Compound & Case & Functional & Remark & Result \\
\hline
N$_2$H$_4$* + CH$_3$O* → CH$_3$OH* + NH$_2$NH* step on the (100) surface of HfN with mixed Hf/N termination & - & rev-vdW-DF2 & this method missed its lab check; a lower minimum lies just before the saddle & activation barrier from reactants adsorbed at infinite separation 0.67 eV \\
amorphous Ga-Zn oxide (Ga:Zn = 1:5) & O atom (neighbours Zn at 1.96 Å (which has 4 O), Zn at 1.99 Å (3 O), Zn at 2.06 Å (4 O), Zn at 2.10 Å (5 O); 2.49 Å from the defect) at an O vacancy (charge 0; the missing O was bonded to 1 Ga and 2 Zn; nearest metals Zn at 1.6 Å, Zn at 1.6 Å, Ga at 1.6 Å, Zn at 3.2 Å and Zn at 3.4 Å) & r2SCAN ΔSCF & not checked against measurements; a learned potential made the glass & O 1s core-level binding energy shift relative to the O average in the defect-free film -0.40 eV \\
O interstitial in amorphous In-Ga-Zn-O (In:Ga:Zn = 3:1:1) & site whose q = 0 relaxed structure is a peroxide, cation distances 2.23 Å (In) and 2.26 Å (In) for one O, 2.08 Å (In) and 2.14 Å (Ga) for the other & DD-PBE0 & a learned potential made the glass; not checked against measurements, and a related check on crystals missed; one site in one model; includes a lasting rearrangement of the glass & transition level ε(2-/0) measured down from the CBM 0.78 eV \\
Si(111) whose top-layer Si atoms each carry one Cl & etch step Cl(g) → Cl (on the site's own Si), with the surface's Si-Si and Si-Si (the named bond) parted, and Si-Cl formed (the first reaction of Cl• near the Si-Si back bond of (*Si)2SiCl2; once the site has reacted with 1 Cl2), lateral cell area of 1.15 nm² & transition-state theory on HSE06-D3(BJ)//r2SCAN+rVV10 & this method missed its lab check on barriers; an adsorbed atom starts beneath the surface; another bond may react more easily; includes the strain of a crowded layer; semilocal DFT tends to lower or remove radicals' barriers; without the halogen atom's spin-orbit coupling & log10 of the gas-surface reaction rate per open site in s⁻¹ at 1 Torr and 25 °C, gas phase as the initial state 1.4; log10 of the gas-surface reaction rate per open site in s⁻¹ at 1 Torr and 250 °C, gas phase as the initial state 2.6; log10 of the gas-surface reaction rate per open site in s⁻¹ at 1 Torr and 600 °C, gas phase as the initial state 3.2 \\
hydroxylated β-Ga$_2$O$_3$(010) (5.8 terminal OH/nm², 5.8 bridging OH/nm²) & F atom (bonded to Mo; F-Mo 1.86 Å) of intact adsorbed MoF6, θ = 0.73 nm⁻² & HSE06 ΔSCF on r2SCAN+rVV10 geometries & its lab check passed, but had no case like this; at best metastable, as a reacted form is lower; a bond of the surface opens; less sure, as electrons probably drifted into a level that the hole pulls down & F 1s core-level binding energy (CLBE, from the surface's pre-adsorption vacuum level, aligned to one measured peak) 690.21 eV \\
amorphous In-Ga-Zn oxide (In:Ga:Zn = 2:1:1) & O atom (bonded to 4 In; 3.51 Å from the defect) at an O vacancy (charge +2; the missing O was bonded to 1 In and 2 Ga; nearest metals Ga at 1.7 Å, Ga at 2.2 Å, In at 2.3 Å, Zn at 3.1 Å and In at 3.3 Å) & DFT-r2SCAN & not checked against measurements; a learned potential made the glass; includes a lasting rearrangement of the glass; without the cell's charged background, about 0.2 eV higher per unit of positive charge; with the core hole its sign may differ & O 1s binding energy shift in the initial-state approximation, relative to the O mean in the pristine film 0.18 eV; O 1s BE shift (initial state only, same atom, defective minus pristine) -0.11 eV \\
otherwise clean germanium(111)-2×2 with adatoms & reaction CH3* + H* → CH4(g) (recombinative desorption) at an adatom and the nearest rest atom (Ge-CH3 and Ge-H), 1.66 nm² slab cell & rev-vdW-DF2//r2SCAN+rVV10 & not checked against measurements & reaction energy including product desorption -0.08 eV; energy change of reaction up to the adsorbed products -0.16 eV; energy required to desorb the gaseous product 0.08 eV \\
argutite (germanium dioxide) & interstitial S ($\mathrm{S_{i}}$), in the most stable geometry along its diffusion pathway & DFT-HSE06 & a rival form or path lies close; not checked against measurements & Ω$_{rel}$ for q = +2 with E$_F$ at the valence-band maximum 20.2 Å3; Ω$_{rel}$ for q = +2 with E$_F$ at the conduction-band minimum 37.1 Å3 \\
amorphous In-Ga-Zn oxide (In:Ga:Zn = 4:1:1) & In atom (bonded to 6 O; 3.27 Å from the defect) at interstitial H (charge -1; as H on metal; nearest metals Ga at 1.6 Å, In at 2.0 Å, In at 3.1 Å, In at 3.3 Å and In at 3.4 Å) & DFT-r2SCAN & not checked against measurements; a learned potential made the glass; usually not the lowest form at this charge; includes a lasting rearrangement of the glass; without the cell's charged background, about 0.2 eV higher per unit of positive charge; with the core hole its sign may differ & In 1s binding energy shift in the initial-state approximation, relative to the In mean in the pristine film -0.02 eV; In 1s BE shift (initial state only, same atom, defective minus pristine) -0.32 eV \\
amorphous In-Ga oxide (In:Ga = 3:1) & In atom (neighbours O at 2.15, 2.18, 2.20, 2.21, 2.38 and 2.40 Å; nearest metal Ga at 3.11 Å; 4.97 Å from the defect) at an O vacancy with one H 2.6 Å away (charge 0; as H on metal; the missing O was bonded to 2 In and 1 Ga; the metals nearest to the vacant site are Ga at 1.9 Å, In at 2.3 Å, In at 2.3 Å, Ga at 3.0 Å and In at 3.4 Å) & LAK on r2SCAN geometries & a learned potential made the glass; this form is never the stable one in HSE06 & s-orbital spin population in the atom's PAW sphere 0.001 electrons; on-site p spin magnetisation within the PAW radius 0.000 electrons; n$_d$↑ − n$_d$↓ in the atom's PAW sphere 0.000 electrons \\
Ar at the Σ3 (112)[1-10] symmetric tilt grain boundary of bcc Mo & 0.73 nm² per solute atom & RPBE & only its sign in r2SCAN was checked against measurements & effect of solute on work of separation, per solute atom, Rice-Wang (positive = cohesion-enhancing, negative = embrittling), ground-state solute site on either fracture surface -7.82 eV \\
uncovered (111) face of CoSi$_2$ with a terminal silicon–cobalt–silicon trilayer & Ti atom (in I3Ti; bonded to 3 I, and to 4 Si and 3 Co of the surface) of reacted TiI4 (split into I3Ti (on Co and Si) and I (on Co and Si)), θ = 0.91 nm⁻² & RPBE ΔSCF on r2SCAN+rVV10 geometries & not checked against measurements; other products may be lower; less sure for a transition metal in a compound & core-level Ti 2p3/2 binding-energy shift (relative to Ti bonded to 4 I in gaseous titanium tetraiodide, after adding the adsorbate-free surface's work function) -3.47 eV \\